Computed values

With PBEsol+DMFT, we obtain for MgO6V2 [C2/m] (-3.6% [100] uniaxial strain) a largest local d moment surviving at long times in the paramagnet of 0.061 μB and a highest instantaneous on-site magnetic moment of the d electrons of 1.464 μB.
With PBEsol+DMFT, we obtain for FeV2 [Fddd] a largest local d moment surviving at long times in the paramagnet of 0.245 μB, a highest instantaneous on-site magnetic moment of the d electrons of 1.859 μB and an effective mass enhancement of 1.326.